Computed values

With r2SCAN+rVV10, we obtain for tetragonal NaTh2O2Te2Cl [I4/mmm] a volume of 24.7 Å³/atom.